DFT results

r²SCAN+rVV10 run on m-ZrO2(-111) fluorinated to 18.0 F per nm², reaction Zr* + 4 F* + 4 Zn(C2H5)2(g) → Zr vacancy + Zr(C2H5)4(g) + 4 ZnF(C2H5)(g) at a top Zr atom (originally bonded to 6 F; already out on the surface, 6.4 Å from its lattice site), after surface restructuring, in a cell of 1.33 nm² (remark: this method missed its lab check on which materials etch; the surface has many rebuilt forms, and lower ones may exist; the surface is metastable, as it has a lower form) finished: overall reaction energy per atom removed = 7.55 eV
ωB97M-V//r²SCAN+rVV10 run on amorphous-phase ZrF4, reaction Zr* + 4 F* + 2 SiBr4(g) → Zr vacancy + ZrF2Br2(g) + 2 SiFBr3(g) at a top Zr atom (originally bonded to 6 F), 1.39 nm² supercell (remark: r2SCAN+rVV10 missed its lab check on which materials etch; one site of one small amorphous model) finished: overall reaction energy per atom removed = 2.33 eV
r²SCAN+rVV10 run on bulk CaF2 (Fm-3m), etch reaction CaF2(s) + pyridine(g) → CaF2(py)(g) (py = pyridine) finished: overall reaction energy per atom removed = 3.52 eV
HSE06-D3(BJ)//r²SCAN+rVV10 run on fluorinated anatase TiO2(101), with 10.3 F per nm², reaction Ti* + 4 F* + Ga(NMe2)3(g) → Ti vacancy + TiF3(NMe2)(g) + GaF(NMe2)2(g) at a top Ti atom (originally bonded to 4 O and 2 F), 1.16 nm² supercell (remark: r2SCAN+rVV10 missed its lab check on which materials etch) finished: overall reaction energy per atom removed = 3.69 eV
r²SCAN+rVV10 run on sixfold-coordinated site on ScF3(100), reaction Sc* + 3 F* + CH3OH(g) → Sc vacancy + ScF2(OCH3)(g) + HF(g) at a top Sc atom (originally bonded to 6 F), 1.62 nm² supercell (remark: this method missed its lab check on which materials etch; includes a rearrangement of the surface; the vacancy's form may be peculiar to r2SCAN+rVV10) finished: overall reaction energy per atom removed = 5.07 eV
HSE06-D3(BJ)//r²SCAN+rVV10 run on β-PbF2(111), reaction Pb* + 2 F* + 2 HCOOH(g) → Pb vacancy + Pb(HCOO)2(g) + 2 HF(g) at a top Pb atom (originally bonded to 7 F), 1.35 nm² cell (remark: r2SCAN+rVV10 missed its lab check on which materials etch; may include a rearrangement of the surface; the vacancy's form may be peculiar to r2SCAN+rVV10) finished: overall reaction energy per atom removed = 2.78 eV
HSE06-D3(BJ)//r²SCAN+rVV10 run on α-AlF3(01-12) with one extra AlF3 formula unit, reaction Al* + 3 F* + PEt3(g) → AlF3(PEt3)(g) at the added Al atom (originally bonded to 5 F), 1.92 nm² supercell (remark: not checked against measurements) finished: overall reaction energy per atom removed = 1.41 eV
r²SCAN+rVV10 run on amorphous-phase HfOF2, reaction Hf* + 4 F* + 3 C2H6(g) → Hf vacancy + HfF(C2H5)3(g) + 3 HF(g) at a top Hf atom (originally bonded to 6 F), 1.39 nm² supercell (remark: this method missed its lab check on which materials etch; one site of one small amorphous model) finished: overall reaction energy per atom removed = 10.42 eV
RPBE//r²SCAN+rVV10 run on LiF(100) facet, reaction Li* + F* + THF(g) → Li vacancy + LiF(THF)(g) at a top Li atom (originally bonded to 5 F), 1.18 nm² supercell (remark: not checked against measurements) finished: overall reaction energy per atom removed = 2.52 eV
ωB97M-V//r²SCAN+rVV10 run on CdF2(111) facet, reaction Cd* + 2 F* + HI(g) → Cd vacancy + CdFI(g) + HF(g) at a top Cd atom (originally bonded to 7 F), 1.50 nm² supercell (remark: r2SCAN+rVV10 missed its lab check on which materials etch) finished: overall reaction energy per atom removed = 3.40 eV
RPBE//r²SCAN+rVV10 run on amorphous-phase HfF4, reaction Hf* + 4 F* + 3 Si(CH3)3(OCH3)(g) → Hf vacancy + HfF(OCH3)3(g) + 3 SiF(CH3)3(g) at a top Hf atom (originally bonded to 6 F), 1.39 nm² supercell (remark: r2SCAN+rVV10 missed its lab check on which materials etch; one site of one small amorphous model) finished: overall reaction energy per atom removed = 0.34 eV
RPBE//r²SCAN+rVV10 run on NiF2(s) (P42/mnm), etch reaction NiF2(s) + HCOOH(g) → NiF(HCOO)(g) + HF(g) (remark: only r2SCAN+rVV10 has a lab check's verdict) finished: overall reaction energy per atom removed = 1.51 eV
RPBE//r²SCAN+rVV10 run on CaO(s) (Fm-3m), etch reaction CaO(s) + 2 CH3OH(g) → Ca(OCH3)2(g) + H2O(g) (remark: only r2SCAN+rVV10 has a lab check's verdict) finished: overall reaction energy per atom removed = 1.81 eV
RPBE//r²SCAN+rVV10 run on fluorinated (110)-oriented rutile SnO2 with a surface fluorine concentration of 9.3 atoms nm⁻², reaction Sn* + 4 F* + 3 Zn(C2H5)2(g) → Sn vacancy + SnF(C2H5)3(g) + 3 ZnF(C2H5)(g) at a top Sn atom (originally bonded to 5 O and 1 F), 1.29 nm² supercell (remark: r2SCAN+rVV10 missed its lab check on which materials etch; sensitive to the slab's thickness) finished: overall reaction energy per atom removed = 1.07 eV
HSE06-D3(BJ)//r²SCAN+rVV10 run on clean Cr2O3(01-12), reaction Cr* + 3 CH3COOH(g) → Cr vacancy holding 3 H + Cr(CH3COO)3(g) at a top Cr atom (originally bonded to 5 O), 1.32 nm² supercell (remark: r2SCAN+rVV10 missed its lab check on which materials etch; the last uptake includes an O atom's return to its site) finished: overall reaction energy per atom removed = -1.16 eV
ωB97M-V//r²SCAN+rVV10 run on GaF3(01-12) at its fivefold site, reaction Ga* + 3 F* + 2 H2(g) → Ga vacancy + GaH2F(g) + 2 HF(g) at a top Ga atom (originally bonded to 5 F), 2.01 nm² cell (remark: r2SCAN+rVV10 missed its lab check on which materials etch) finished: overall reaction energy per atom removed = 5.40 eV
rev-vdW-DF2//r²SCAN+rVV10 run on fluorinated α-Al2O3(0001) with 10.2 F/nm², reaction Al* + 3 F* + 2 PEt3(g) → Al vacancy + AlF3(PEt3)2(g) at a top Al atom (originally bonded to 3 F and 3 O), after surface restructuring, in a cell of 1.37 nm² (remark: not checked against measurements; the surface has many rebuilt forms, and lower ones may exist) finished: overall reaction energy per atom removed = 1.90 eV
r²SCAN+rVV10 run on YF3(010) facet, reaction Y* + 3 F* + CO(g) → Y vacancy + YF3(CO)(g) at a top Y atom (originally bonded to 8 F), 1.66 nm² supercell (remark: not checked against measurements) finished: overall reaction energy per atom removed = 6.02 eV
HSE06-D3(BJ)//r²SCAN+rVV10 run on MgCl2(10-14), reaction Mg* + 2 Cl* + CNCH3(g) → Mg vacancy + MgCl2(CNCH3)(g) at a top Mg atom (originally bonded to 5 Cl), 1.56 nm² cell (remark: not checked against measurements) finished: overall reaction energy per atom removed = 2.39 eV
rev-vdW-DF2//r²SCAN+rVV10 run on AgCl(s) (Fm-3m), etch reaction AgCl(s) + pyridine(g) → AgCl(py)(g) (py = pyridine) (remark: only r2SCAN+rVV10 has a lab check's verdict) finished: overall reaction energy per atom removed = 0.58 eV
RPBE//r²SCAN+rVV10 run on NiCl2(10-14) carrying one additional NiCl2 formula unit, reaction Ni* + 2 Cl* + 2 C2H6(g) → Ni(C2H5)2(g) + 2 HCl(g) at the added Ni atom (originally bonded to 4 Cl), 1.44 nm² supercell (remark: r2SCAN+rVV10 missed its lab check on which materials etch; its electronic state is in doubt) finished: overall reaction energy per atom removed = 3.04 eV
RPBE//r²SCAN+rVV10 run on CoO(s) (Fm-3m), etch reaction CoO(s) + 2 H(Me2amd)(g) → Co(Me2amd)2(g) + H2O(g) (Me2amd = N,N'-dimethylacetamidinate) (remark: only r2SCAN+rVV10 has a lab check's verdict; another spin state is close in energy) finished: overall reaction energy per atom removed = 0.21 eV
r²SCAN+rVV10 run on ZnF2(110) with one added ZnF2 unit, reaction Zn* + 2 F* + HBr(g) → ZnFBr(g) + HF(g) at the added Zn atom (originally bonded to 5 F), 1.65 nm² cell (remark: this method missed its lab check on which materials etch) finished: overall reaction energy per atom removed = 1.72 eV
r²SCAN+rVV10 run on MgF2(110), reaction Mg* + 2 F* + CF3COOH(g) → Mg vacancy + MgF(CF3COO)(g) + HF(g) at a top Mg atom (originally bonded to 5 F), 1.58 nm² cell (remark: this method missed its lab check on which materials etch) finished: overall reaction energy per atom removed = 5.75 eV